Calculated properties

We ran rVV10 on trigonal SnTiS2Se2 (P3m1, no. 156) (at a pressure of 6 GPa) and found that its lowest optical phonon at the zone centre (negative if imaginary) is 25.72 cm⁻¹. When monoclinic Mg2Zn3O5 (Cm, no. 8) is calculated with MACE-MPA-0 (machine-learned potential), the lowest optical phonon at the zone centre (negative if imaginary) is 105.4 cm⁻¹. When rhombohedral Ti3Te5Se (R3, no. 146) is calculated with r2SCAN+D3(BJ), the lowest optical phonon at the zone centre (negative if imaginary) is 89.99 cm⁻¹. When monoclinic SrMgO4 (C2, no. 5) is calculated with PBEsol, the lowest optical phonon at the zone centre (negative if imaginary) is 148.2 cm⁻¹, the mean electronic relative permittivity is 3.433, the mean lattice thermal conductivity at 300 K is 3.738 W/(m K), the mean lattice thermal conductivity at 300 K with a single isotope of each element is 3.746 W/(m K) and the long-wavelength refractive index (mean over directions) is 1.853.